Computed values

| crystal | symmetry | method | average surface energy of the equilibrium crystal shape from slabs relaxed with a machine-learned potential rather than DFT [J/m2] | Wulff area fraction of the main facet family from slabs relaxed with a machine-learning potential but not with DFT [%] | equilibrium crystal shape (ECS) flatness (slabs relaxed by ML potential, not DFT) | elongation of the Wulff polyhedron based on surface slabs relaxed by a machine-learned force field instead of DFT | equilibrium morphology sphericity (slabs optimised by ML potential, not by DFT) |
|---|---|---|---|---|---|---|---|
| Ti4Ga2O9 | #15 | a learned potential, on slabs that it relaxed and DFT didn't | 1.03 | 37 | 1.63 | 1.01 | 0.90 |